- orthorhombic ZrTa3Si4 in Pmm2, at 4.5 GPa: PBEsol average DOS within approximately ±0.2 eV of the Fermi level 0.418 states/eV per atom